compound, space group, method, remark, energy of mixing from NbO and NbN in the Pm-3m structure [meV/atom]
Nb3O2N, "P4/mmm, no. 123", HSE, doubtful: it includes the strain energy of another functional's geometry, -131.5
Nb6ON5, "I4/mmm, no. 139", rev-vdW-DF2, doubtful: it includes the strain energy of another functional's geometry, -56.63